Computed values

1. B1 hafnium monocarbide: PBE E_f -0.99 eV atom⁻¹; vs measured: formation enthalpy -230.3 kJ/mol (B1, 298 K)